We ran r2SCAN on CdAl₄Sb₄Se (No. 160) and found that its E_form is -0.4 eV/atom.
We ran LDA on In₆N₃PAs₂ (No. 156) (remark: doubtful: it includes the strain energy of another functional's geometry) and found that its E_form is -0.1 eV/atom.
When LiIrNiGa (No. 216) is calculated with RPA@r2SCAN (remark: doubtful: it includes the strain energy of another functional's geometry), the E_form is -0.4 eV/atom.
When Cd₅ZnSe₅Te (No. 143) is calculated with PBEsol, the E_form is -0.5 eV/atom.
We ran HSE06 on CsRbLa₂O₄ (No. 187) and found that its E_form is -2.7 eV/atom.
We ran PBEsol on MoCu (No. 51) and found that its E_form is 0.2 eV/atom.
We ran SOGGA on VRe (No. 221) and found that its E_form is -0.4 eV/atom.
When LaCu4Sn2 (I4/mcm) is calculated with HSE06, the E_form is -0.4 eV/atom.
When Cr₂CN (No. 40) is calculated with TPSS (remark: doubtful: it includes the strain energy of another functional's geometry), the E_form is -0.3 eV/atom.
We ran HSE06 on EuMg₅ (No. 216) and found that its E_form is 0.0 eV/atom.
When Na₂CuSbS₄ (No. 38) is calculated with PBEsol, the E_form is -0.4 eV/atom.
When Ni₆CuAgAl₄ (No. 139) is calculated with r2SCAN, the E_form is -0.4 eV/atom.
We ran r2SCAN on C2HgN2Se2 (P21/c) (remark: doubtful: it includes the strain energy of another functional's geometry) and found that its E_form is 0.3 eV/atom.
When U2Hf (P6/mmm) is calculated with PBEsol, the E_form is 0.1 eV/atom.
When AgCu₄AuSn₂ (No. 25) is calculated with r2SCAN, the E_form is 0.0 eV/atom.
When InGa5BSb7 (R3m) is calculated with LDA (remark: doubtful: it includes the strain energy of another functional's geometry), the E_form is 0.0 eV/atom.